When monoclinic BaCaAg in P2_1/c is calculated with r²SCAN, the mean Ba Bader volume is 36.3 Å3, the mean Ca Bader volume is 29.4 Å3 and the mean Ag Bader volume is 48.6 Å3. We ran r²SCAN+rVV10 on Ba2SrIn2Bi4 in C2/m and found that its CIELAB lightness is 71, its a* value is 1, its b* coordinate in CIELAB colour space is -6 and its chroma in the CIE L*a*b* colour space is 6.